Calculated properties

Q: What does HSE06 give for SnSi₅ (No. 12)?
A: The mean electron effective mass is 0.26 m_e.